First-principles data

We ran r²SCAN on the 13 O atoms (those within 4 Å of the defect) at interstitial H (charge -1; as H on metal; nearest metals In at 1.8 Å, In at 1.9 Å, Zn at 2.6 Å, In at 3.2 Å and Zn at 3.5 Å) in amorphous indium zinc oxide with an atomic In:Zn ratio of 2:1 (remark: not checked against measurements; a learned potential made the glass; usually not the lowest form at this charge; without the cell's charged background, about 0.2 eV higher per unit of positive charge) and found that its average initial-state O 1s core-level binding energy shift relative to the same atoms in the defect-free structure is -0.08 eV.
We ran r²SCAN on the 14 O atoms (those within 4 Å of the defect) at an O vacancy holding one H (charge -1; as H on metal; the missing O was bonded to 1 In, 1 Ga and 2 Zn; nearest metals Zn at 1.6 Å, Zn at 1.8 Å, Ga at 2.2 Å, In at 2.3 Å and Zn at 2.6 Å) in amorphous multicomponent oxide with In, Ga and Zn cations in a mole ratio of 1:3:6 (remark: not checked against measurements; a learned potential made the glass; it may ionize in a larger cell; metals trap two of the electrons, and in HSE06 such forms are almost never as stable as charge +1; without the cell's charged background, about 0.2 eV higher per unit of positive charge) and found that its average initial-state O 1s core-level binding energy shift relative to the same atoms in the defect-free structure is -0.19 eV.
We ran r²SCAN on the 11 O atoms (those within 4 Å of the defect) at an O vacancy (charge 0; the missing O was bonded to 2 Ga and 1 Zn; nearest metals Ga at 1.2 Å, Ga at 1.5 Å, Zn at 2.7 Å, Ga at 3.5 Å and Zn at 3.6 Å) in amorphous gallium zinc oxide with an atomic Ga:Zn ratio of 2:1 (remark: not checked against measurements; a learned potential made the glass; includes a lasting rearrangement of the glass) and found that its average initial-state O 1s core-level binding energy shift relative to the same atoms in the defect-free structure is 0.06 eV.
When the 13 non-hydroxyl O atoms (those within 4 Å of the defect) at interstitial H (charge -1; as a hydroxyl; nearest metals Ga at 2.5 Å, In at 2.7 Å, In at 2.9 Å, In at 2.9 Å and In at 2.9 Å) in amorphous multicomponent oxide with In, Ga and Zn cations in a mole ratio of 10:1:1 is calculated with r²SCAN (remark: not checked against measurements; a learned potential made the glass; metals trap two of the electrons, and in HSE06 such forms are almost never as stable as charge +1; without the cell's charged background, about 0.2 eV higher per unit of positive charge), the average initial-state O 1s core-level binding energy shift relative to the same atoms in the defect-free structure is -0.02 eV.
When the 13 non-hydroxyl O atoms (those within 4 Å of the defect) at interstitial H (charge +1; as a hydroxyl; nearest metals Ga at 2.4 Å, In at 2.6 Å, Zn at 2.9 Å, In at 3.1 Å and In at 3.2 Å) in amorphous In-Ga-Zn oxide (In:Ga:Zn = 5:1:6) is calculated with r²SCAN (remark: not checked against measurements; a learned potential made the glass; without the cell's charged background, about 0.2 eV higher per unit of positive charge), the average initial-state O 1s core-level binding energy shift relative to the same atoms in the defect-free structure is -0.06 eV.
When the 16 O atoms (those within 4 Å of the defect) at an O vacancy with one H 3.9 Å away (charge -1; as H on metal; the missing O was bonded to 2 Ga and 1 Zn; the metals nearest to the vacant site are Zn at 1.2 Å, Ga at 1.8 Å, Ga at 2.2 Å, Zn at 3.1 Å and Zn at 3.6 Å) in amorphous multicomponent oxide with In, Ga and Zn cations in a mole ratio of 1:3:2 is calculated with r²SCAN (remark: not checked against measurements; a learned potential made the glass; metals trap two of the electrons, and in HSE06 such forms are almost never as stable as charge +1; includes a lasting rearrangement of the glass; without the cell's charged background, about 0.2 eV higher per unit of positive charge), the average initial-state O 1s core-level binding energy shift relative to the same atoms in the defect-free structure is 0.03 eV.
When the 13 O atoms (those within 4 Å of the defect) at an O vacancy holding one H (charge +1; as H on metal; the missing O was bonded to 1 In, 1 Ga and 2 Zn; nearest metals Zn at 1.8 Å, Zn at 1.9 Å, In at 2.2 Å, Ga at 2.3 Å and Zn at 3.4 Å) in amorphous multicomponent oxide with In, Ga and Zn cations in a mole ratio of 2:1:3 is calculated with r²SCAN (remark: not checked against measurements; a learned potential made the glass; without the cell's charged background, about 0.2 eV higher per unit of positive charge), the average initial-state O 1s core-level binding energy shift relative to the same atoms in the defect-free structure is 0.24 eV.
We ran r²SCAN on the 11 O atoms (those within 4 Å of the defect) at an O vacancy (charge +2; the missing O was bonded to 2 In and 1 Ga; nearest metals In at 2.3 Å, In at 2.4 Å, Ga at 3.3 Å, In at 3.4 Å and In at 3.6 Å) in amorphous indium gallium oxide with an atomic In:Ga ratio of 1:1 (remark: not checked against measurements; a learned potential made the glass; without the cell's charged background, about 0.2 eV higher per unit of positive charge) and found that its average initial-state O 1s core-level binding energy shift relative to the same atoms in the defect-free structure is 0.13 eV.